DFT results

Cr2RhPt9 (P4/mmm); r2SCAN; D(E$_{F}$) 1.28 per eV per atom
Br$_{2}$O$_{3}$Sb$_{2}$Sn (#11); r2SCAN+rVV10; occupation n_5s per Sn atom 1.7; VBM-referenced center of mass of the occupied Sn 5s partial DOS -4.12 eV; occupation n_5p per Sn atom 1.2; VBM-referenced center of mass of the occupied Sn 5p partial DOS -2.77 eV; occupation n_5s per Sb atom 1.6; VBM-referenced center of mass of the occupied Sb 5s partial DOS -6.70 eV
Br$_{8}$NaPb$_{2}$Pu (#2); r2SCAN+U; magnitude of the Pu spin magnetic moment with spin-orbit coupling 4.65 Bohr magnetons; spin contribution to the total magnetic moment with SOC 4.85 μB per formula unit
AsAuI$_{6}$Na$_{2}$ (#146); r2SCAN+rVV10; VBM-referenced center of mass of the occupied I 5p partial DOS -1.89 eV
InNi$_{2}$Ti$_{2}$ (#127); r2SCAN; formation energy from the elements -0.44 eV atom⁻¹
La4GaSiN (Cmcm); r2SCAN; V/N 27.9 Å^3/atom
AlMgZnZr (#47); r2SCAN; ε$_{1}$ at 633 nm 4.9; imaginary part of the dielectric function at 633 nm 16
SrZrSb2 (R3m); r2SCAN+rVV10; occupation n_4d per Zr atom 2.9; DOS-weighted average of E − E$_{F}$ over occupied Zr 4d states -2.41 eV; occupation n_5s per Sb atom 1.7; DOS-weighted average of E − E$_{F}$ over occupied Sb 5s states -9.17 eV; occupation n_5p per Sb atom 4.1; DOS-weighted average of E − E$_{F}$ over occupied Sb 5p states -2.35 eV
LaMgSb$_{3}$ (#57); r2SCAN+rVV10; V/N 27.8 Å^3/atom
IrLa$_{3}$Ni$_{2}$Zn$_{3}$ (#189); r2SCAN; D(E$_{F}$) 0.58 per eV per atom
B$_{3}$ScTa (#63); r2SCAN; occupation n_3d per Sc atom 1.9; DOS-weighted average of E − E$_{F}$ over occupied Sc 3d states -2.77 eV; occupation n_5d per Ta atom 3.9; DOS-weighted average of E − E$_{F}$ over occupied Ta 5d states -2.96 eV; occupation n_2p per B atom 2.6; DOS-weighted average of E − E$_{F}$ over occupied B 2p states -3.99 eV
CaIn$_{4}$Pd (#63); r2SCAN; principal EFG component V$_{zz}$ at the Ca site 2.02 ×10²¹ V/m²; electric field gradient asymmetry η at the calcium nucleus 0.17; size of the Ca NMR quadrupolar coupling C$_{Q}$ 1.99 MHz; highest Ca NQR frequency 0.425 MHz